DFT results

We ran DFT-r2SCAN on HfPd9Zn2 (space group P4/mmm, No. 123) (remark: metallic, and in good metals electrons carry most of the heat) and found that its ratio of bulk modulus to shear modulus is 3.37, its longitudinal acoustic velocity is 4.55 km s⁻¹, its shear wave velocity is 2.10 km s⁻¹, its average sound speed v_avg is 2.36 km s⁻¹, its T_D is 285 K and its minimum lattice contribution to the thermal conductivity is 0.80 W/(m·K).
When La9CSb5O4 (space group P4/n, No. 85) is calculated with r²SCAN+rVV10 (remark: metallic, and in good metals electrons carry most of the heat), the ratio of bulk modulus to shear modulus is 2.10, the longitudinal acoustic velocity is 4.23 km s⁻¹, the shear wave velocity is 2.28 km s⁻¹, the average sound speed v_avg is 2.55 km s⁻¹, the T_D is 252 K and the minimum lattice contribution to the thermal conductivity is 0.54 W/(m·K).
We ran r²SCAN+U on LaCuZnFeO6 (space group Pc, No. 7) and found that its ratio of bulk modulus to shear modulus is 3.02, its longitudinal acoustic velocity is 5.43 km s⁻¹, its shear wave velocity is 2.60 km s⁻¹, its average sound speed v_avg is 2.92 km s⁻¹, its T_D is 390 K and its minimum lattice contribution to the thermal conductivity is 1.2 W/(m·K).
When Sr2PO3N (space group Pnma) is calculated with DFT-r2SCAN, the ratio of bulk modulus to shear modulus is 2.12, the longitudinal acoustic velocity is 5.62 km s⁻¹, the shear wave velocity is 3.02 km s⁻¹, the average sound speed v_avg is 3.37 km s⁻¹, the T_D is 417 K and the minimum lattice contribution to the thermal conductivity is 1.1 W/(m·K).